First-principles data

PBEsol on HSE06 geometries predicts that a Si dangling bond (backed by three Si, a centre of the Pb family) (charge 0; spin moment 1 μB; 1.1 Å into the Si from the interface; nearest its centre are Si at 0.0 Å, Si at 2.3 Å and Si at 2.4 Å) in a stack of SiO2 on Si(001) (model 2) (remark: atoms' shifts narrowly missed their lab check; one small model of the interface) has an initial-state Si 2p binding energy shift due to the defect, for a single atom 4.1 Å from the defect centre of -0.01 eV.